Formula & Space group & System & Functional & Result \\
\hline
orthorhombic NbTaO$_4$ & Pmmm, #47 & +1% uniaxial strain along [010], other dimensions held & r2SCAN meta-GGA & density of states N(E) averaged over approximately E$_F$ ± 0.4 eV 0.385 states/eV per atom; strain energy per atom 1.916 meV per atom; uniaxial stress σ (positive in tension) 5.665 GPa \\
monoclinic WTiGe$_2$Si$_2$ & C2, #5 & - & GGA-PBEsol & volume 14.4 Å^3/atom \\
monoclinic SnBi$_2$MnO$_6$ & Cm, #8 & - & GGA-PBE & a-axis length 5.976 Å; cell length b 5.785 Å; lattice parameter c 8.925 Å; density ρ 7.417 g/cm³; mean distance to the closest neighbouring atom 2.067 Å; conventional-cell β 93.77 ° \\
monoclinic Cr$_2$Li$_6$O$_7$ & P2$_1$/c, #14 & - & PBE+U & formation energy from the elements -2.20 eV per atom \\